We ran r2SCAN on ordered Ba0.5Ca0.5Zn (Pmc2_1) and found that its atomic volume is 32 Å^3/atom.
When ordered CaHg0.75Cd0.25 (R-3m) is calculated with r2SCAN, the 400–700 nm absorption cross section per volume of a sphere in water in the small-particle limit is 39 μm²/μm³ and the 700–1350 nm absorption cross section per volume of a sphere in water in the small-particle limit is 5.0 μm²/μm³.
When LaScGe2 (Pnma) is calculated with r2SCAN, the shortest Ge–Ge bond length is 2.62 angstrom, the distance between the nearest scandium and germanium atoms is 2.70 angstrom and the distance between the nearest lanthanum and germanium atoms is 3.15 angstrom.
We ran r2SCAN on Sr2PdAgP2 (P-6m2) and found that its interband contribution to ε2 at 3 eV is 8.9 and its interband contribution to ε2 at 5 eV is 7.2.